{"formula": "Nb2SiTe4", "sg": "P21/c", "case": "I on Te's site, site 4e at 0.12 0.73 0.88", "xc": "r2SCAN+rVV10 with HSE06 band edges", "unpaired-electron count n_unp at a net charge of +1": 0.00, "unpaired-electron count n_unp at a net charge of 0": 1}
{"formula": "Ga₂GeO₅", "sg": "Cmcm, #63", "case": "chlorine substitutional on oxygen (ClO), site 8f at 0 0.05 0.62", "xc": "r2SCAN with HSE06 band edges", "remark": "further charges may be stable", "unpaired-electron count n_unp at a net charge of +1": 0.00, "unpaired-electron count n_unp at a net charge of 0": 1}
{"formula": "Mg₂AsN₃", "sg": "Cmc2₁, #36", "case": "molybdenum substitutional on arsenic (MoAs)", "xc": "r2SCAN with HSE06 band edges", "unpaired-electron count n_unp at a net charge of +1": 0.00, "unpaired-electron count n_unp at a net charge of 0": 1, "unpaired-electron count n_unp at a net charge of -1": 0.00}
{"formula": "C14H10N6S4Zn", "sg": "P21212", "case": "P on N's site, site 4c at 0.05 0.88 0.98", "xc": "r2SCAN+rVV10 with HSE06 band edges", "unpaired-electron count n_unp at a net charge of +2": 0.00, "unpaired-electron count n_unp at a net charge of +1": 1, "unpaired-electron count n_unp at a net charge of 0": 0.00}
{"formula": "ordered Cd₀.₇₅Zn₀.₂₅O", "sg": "Pmn2₁, #31", "case": "zinc-site vacancy (VZn)", "xc": "r2SCAN with HSE06 band edges", "remark": "further charges may be stable", "unpaired-electron count n_unp at a net charge of +2": 0.00, "unpaired-electron count n_unp at a net charge of 0": 0.00, "unpaired-electron count n_unp at a net charge of -1": 1, "unpaired-electron count n_unp at a net charge of -2": 0.00}
{"formula": "sodalite-type Mg₄P₆N₁₂S", "case": "nitrogen-site vacancy (VN)", "xc": "r2SCAN with HSE06 band edges", "unpaired-electron count n_unp at a net charge of +3": 0.00, "unpaired-electron count n_unp at a net charge of +1": 0.00, "unpaired-electron count n_unp at a net charge of 0": 1, "unpaired-electron count n_unp at a net charge of -1": 0.00, "unpaired-electron count n_unp at a net charge of -2": 1}
{"formula": "P₄ON₆", "sg": "Pnnm, #58", "case": "nitrogen self-interstitial (Nᵢ)", "xc": "r2SCAN with HSE06 band edges", "unpaired-electron count n_unp at a net charge of +1": 0.00, "unpaired-electron count n_unp at a net charge of 0": 1, "unpaired-electron count n_unp at a net charge of -1": 0.00, "unpaired-electron count n_unp at a net charge of -3": 0.00}
{"formula": "anatase TiO2", "sg": "I41/amd", "case": "Ce on Ti's site", "xc": "r2SCAN with HSE06 band edges", "unpaired-electron count n_unp at a net charge of +3": 1, "unpaired-electron count n_unp at a net charge of +2": 0.00, "unpaired-electron count n_unp at a net charge of +1": 1, "unpaired-electron count n_unp at a net charge of 0": 0.00}
{"formula": "Sb₂Se₃ (antimony triselenide)", "sg": "C2/m, #12", "case": "iron substitutional on antimony (FeSb), site 4i at 0.3 0 0.86", "xc": "r2SCAN+rVV10 with HSE06 band edges", "unpaired-electron count n_unp at a net charge of 0": 5, "unpaired-electron count n_unp at a net charge of -1": 4}
{"formula": "WO3", "sg": "P21/c", "case": "C on W's site", "xc": "r2SCAN with HSE06 band edges", "unpaired-electron count n_unp at a net charge of +2": 2, "unpaired-electron count n_unp at a net charge of -2": 0.00}
{"formula": "orthorhombic Ba2SiO4", "sg": "Pnma", "case": "N on O's site, site 4c at 0.49 0.25 0.58", "xc": "r2SCAN with HSE06 band edges", "unpaired-electron count n_unp at a net charge of +2": 1, "unpaired-electron count n_unp at a net charge of +1": 0.00, "unpaired-electron count n_unp at a net charge of 0": 1, "unpaired-electron count n_unp at a net charge of -1": 0.00}
{"formula": "ordered Hg₀.₇₅Cd₀.₂₅S", "sg": "Pmn2₁, #31", "case": "sulfur antisite on the mercury site (SHg), site 4b at 0.25 0.33 0.5", "xc": "r2SCAN+rVV10 with HSE06 band edges", "remark": "further charges may be stable", "unpaired-electron count n_unp at a net charge of +2": 0.00, "unpaired-electron count n_unp at a net charge of +1": 1, "unpaired-electron count n_unp at a net charge of 0": 0.00}
{"formula": "ScY₃O₆", "sg": "R3̄, #148", "case": "zirconium substitutional on yttrium (ZrY)", "xc": "r2SCAN with HSE06 band edges", "remark": "further charges may be stable", "unpaired-electron count n_unp at a net charge of +1": 0.00, "unpaired-electron count n_unp at a net charge of 0": 1}
{"formula": "K2NiF4-type rubidium tetrachlorocadmate", "case": "silver substitutional on cadmium (AgCd)", "xc": "r2SCAN+rVV10 with HSE06 band edges", "unpaired-electron count n_unp at a net charge of 0": 1, "unpaired-electron count n_unp at a net charge of -1": 0.00}
{"formula": "alpha-gallium germanium telluride", "case": "tellurium-site vacancy (VTe)", "xc": "r2SCAN+rVV10 with HSE06 band edges", "unpaired-electron count n_unp at a net charge of 0": 0.00, "unpaired-electron count n_unp at a net charge of -1": 1, "unpaired-electron count n_unp at a net charge of -2": 0.00}
{"formula": "MgSiAsP", "sg": "I2₁2₁2₁, #24", "case": "carbon substitutional on phosphorus (CP)", "xc": "r2SCAN with HSE06 band edges", "unpaired-electron count n_unp at a net charge of 0": 1, "unpaired-electron count n_unp at a net charge of -1": 0.00}